Computed values

- GaSb (F-43m), in tension along [210], other stresses relaxed: HSE06 on r2SCAN geometries (remark: the same calculation in r2SCAN missed its lab check; a rough estimate, from a coarse k-mesh) ideal tensile strength (ITS) estimate at the critical strain from r2SCAN 10.8 GPa
- MoP (P-6m2), WC-type structure, in tension along [0001], other stresses relaxed: r²SCAN (remark: this method missed its lab check; in r2SCAN an instability sets in before the peak) ideal tensile strength (ITS, first local maximum in true stress) 51.6 GPa, theoretical strength as a fraction of the modulus of elasticity E 0.124
- W (Im-3m), ordered alloy with Cd on 1 of 16 W sites, neutral W15Cd cell of symmetry Pm-3m, in tension along [100], other stresses relaxed: r²SCAN (remark: not checked against measurements; earlier instabilities weren't tested) ideal tensile strength (ITS, first local maximum in true stress) 24.1 GPa, engineering strain corresponding to the ideal tensile strength 17.5 %, ideal tensile strength change (σ_alloy − σ_host)/σ_host -25.5 %
- InP (F-43m, No. 216), ordered alloy with Bi substituting for 1 of 8 P atoms, F-43m In8P7Bi cell, zero net charge, [111] tensile loading, transverse and shear stresses relaxed: RPBE (remark: not checked against measurements; earlier instabilities weren't tested) ideal tensile strength (ITS, first local maximum in true stress) 7.64 GPa, engineering strain corresponding to the ideal tensile strength 13.3 %, ideal tensile strength change (σ_alloy − σ_host)/σ_host -17.8 %